a 6-atom Pt cluster on bare tetragonal W2N(001), of the β-Mo2N type, lowest heaped or upright form; PBEsol (remark: the surface is metastable, as it has a lower form); shortest Pt-Pt distance within the cluster 2.58 Å; shortest distance to a surface N atom 1.98 Å; net Bader charge on the cluster -2.84 e; net Hirshfeld spin moment on the cluster 0.0 μB; adhesion energy against the free cluster frozen in this shape (positive if bound) 21.45 eV
a 4-atom Pt cluster on hydroxylated α-Al2O3(0001), with 15.3 bridging OH per nm², lowest flat-lying form; r2SCAN+rVV10 (remark: the flat form isn't level); shortest Pt-Pt distance within the cluster 2.32 Å; shortest distance to a surface O atom 2.07 Å; net Bader charge on the cluster -0.24 e; net Hirshfeld spin moment on the cluster 1.9 μB; adhesion energy against the free cluster frozen in this shape (positive if bound) 2.98 eV
a 6-atom Pt cluster on Si(111), with one CH3 on each top Si atom, lowest heaped or upright form; r2SCAN+rVV10; shortest Pt-Pt distance within the cluster 2.48 Å; shortest distance to a surface H atom 1.77 Å; net Bader charge on the cluster -0.19 e; net Hirshfeld spin moment on the cluster 1.9 μB; adhesion energy against the free cluster frozen in this shape (positive if bound) 2.27 eV
Pt_3/c-TaN(100) (clean surface, distorted cubic substrate), lowest-energy 3D or upright configuration; PBEsol (remark: a soft, vacancy-free slab, unlike the real crystal); shortest Pt-Pt distance within the cluster 2.47 Å; shortest distance to a surface N atom 2.01 Å; net Bader charge on the cluster -1.08 e; net Hirshfeld spin moment on the cluster 0.0 μB; adhesion energy against the free cluster frozen in this shape (positive if bound) 8.28 eV